Simulation summary

Al1 Fe1 Ru1 Ta1 [F-43m] | r²SCAN+rVV10 | energy of formation: -0.5 eV per atom